triclinic Y12Si5S28 (space group P1) by r²SCAN → electrons per atom (filled shells, Y 4d) 1.7, electrons per atom (filled shells, Si 3p) 2.2, electrons per atom (filled shells, S 3p) 4.7, band centre from the valence band top (filled shells, S 3p) -2.35 eV